Simulation summary

tetragonal ScZrTaO6 [No. 102], at p = 20 GPa / DD-RSH-CAM / theoretical direct band gap: 6.201 eV